First-principles data

crystal & space group & system & method & remark & result & expt. \\
\hline
CuPt-ordered Ga2PAs & R3m & (11-20) surface, 8.0 Å film & DFT-PBEsol & - & computed bandgap 0.91 eV & bulk GaP0.5As0.5 (alloy, F-43m): band gap 2.05 eV \\
B4 MgO & - & neutral oxygen interstitial (O$_\text{i}$), 36-atom supercell, Mg-rich conditions & DFT-PBEsol & - & defect formation energy 6.71 eV & - \\
LiCuHf$_{2}$Se$_{5}$ & Cmcm & atomically thin sheet, thickness of 2 layers & PBE+D3(BJ) & - & ionization potential (IP) 4.58 eV & - \\
MoN & P6$_{3}$/mmc & neutral nitrogen interstitial (N$_\text{i}$), 32-atom host supercell & RPBE & - & electronic DOS in a window of about ±0.4 eV centered on the Fermi energy 0.366 states/eV per atom & - \\
In$_{2}$AsP & Cm & - & DFT-PBE & - & mixing enthalpy with respect to P63mc InP and P63mc InAs 6.627 meV atom⁻¹ & - \\
GeSi$_{5}$N$_{8}$ & I$\bar{4}$ & nitrogen-site carbon (C$_\text{N}$) (next to 1 Ge and 2 Si), 1/16 substitution & PBE+D3(BJ) & doubtful: it includes the strain energy of another functional's geometry & substitution energy 2.97 eV & - \\
rock-salt AgCl & Fm-3m & (110) surface, 3.9 Å film & DFT-r2SCAN & - & ionization potential (IP) 6.39 eV & AgCl (Fm-3m): ionisation energy 7.55 eV (UPS) \\
Ni$_{3}$Pd$_{5}$Ag$_{2}$Cu$_{2}$In$_{4}$ & Cm & - & SevenNet-0 (machine-learned potential) & - & formation energy -0.20 eV per atom & - \\
PtNiGe2 & Pmc21 & (010) surface, 18.2 Å film & DFT-PBE & - & average nearest-neighbor distance 2.420 Å; extent of the slab's atomic coordinates along the surface normal 16.74 Å; minimum interatomic distance 2.394 Å & - \\
Ge$_{5}$Si & Cm & germanium-site antimony (Sb$_\text{Ge}$) (next to 2 Ge and 2 Si), +1% biaxial strain in the (001) plane, 1/25 doping & SevenNet-0 (machine-learned potential) & - & substitution energy 0.41 eV & - \\
(110) B2 LaHg surface & - & 8.3-Å-thick slab & DFT-r2SCAN & doubtful: it includes the strain energy of another functional's geometry & E$_{surf}$ 0.75 J/m2 & - \\
Li$_{3}$Bi & P6$_{3}$/mmc & - & PBE+D3(BJ) & - & computed minimum direct band gap 0.783 eV & - \\